DFT results

Fr3Y2LuS6 in C2/m / PBEsol / hole effective mass (harmonic mean over directions) 0.571 m0 / Hill-averaged shear modulus GH 27.97 GPa / Hill-averaged Young's modulus 69.82 GPa / ω_max(Γ) of the simulation cell 270.5 1/cm / energy of mixing ΔE_mix (reference states: FrLuS2 and FrYS2, both in space group R-3m) 0.708 meV atom⁻¹ / polycrystalline Poisson's ratio ν (Hill average) 0.248
LiBa2Sr2Bi3O12 in Fmmm, #69 / mBJ / hole effective mass (harmonic mean over directions) 1.392 m0
Mg3Pb4Se7 in C2/m, #12 / vdW-DF2 / hole effective mass (harmonic mean over directions) 0.374 m0
LaScO3 in P21/m / r²SCAN+rVV10 (remark: doubtful) / hole effective mass (harmonic mean over directions) 2.227 m0
LaCrCl6 in Fm-3m / PBEsol / hole effective mass (harmonic mean over directions) 2.940 m0 / Hill-averaged shear modulus GH 16.43 GPa / Hill-averaged Young's modulus 43.60 GPa / second-order elastic constant C11 105.8 GPa / second-order elastic constant C12 9.92 GPa / second-order elastic constant C44 6.42 GPa
Zn4Cd2SnO8 in I4/mmm, #139 / r2SCAN (remark: doubtful) / hole effective mass (harmonic mean over directions) 0.703 m0
In2Al2PSb3 in Cm / PBEsol (remark: doubtful: the gap is so narrow that the bands may be inverted) / hole effective mass (harmonic mean over directions) 0.092 m0
Ag2WSe4 in I-42m, #121 / r²SCAN+rVV10 / hole effective mass (harmonic mean over directions) 0.689 m0
HfSSe in C2/m / r²SCAN+D3(BJ) / hole effective mass (harmonic mean over directions) 0.302 m0
CaBiBS4 in C2/m, sheet, 2 layers / r²SCAN+D3(BJ) / hole effective mass (harmonic mean over directions) 0.577 m0
Mg2CdHgSe4 in P3m1, #156 / PBEsol / hole effective mass (harmonic mean over directions) 0.185 m0 / Hill-averaged shear modulus GH 14.29 GPa / Hill-averaged Young's modulus 39.08 GPa / second-order elastic constant C11 70.34 GPa / second-order elastic constant C12 42.88 GPa
Ag2ZnBr4 in P-42m, #111 / HSE06 / hole effective mass (harmonic mean over directions) 1.055 m0